Crystal & Symmetry & Functional & Result \\
\hline
C6H9KO8 & No. 4 & r2SCAN+rVV10 & single-crystal elastic constant C46 2.1 GPa \\
Nb-Mo-Fe compound Nb6MoFe & No. 139 & r2SCAN & single-crystal elastic constant C11 261 GPa; single-crystal elastic constant C12 162 GPa; single-crystal elastic constant C13 134 GPa; single-crystal elastic constant C33 283 GPa; single-crystal elastic constant C44 54.0 GPa; single-crystal elastic constant C66 71.1 GPa \\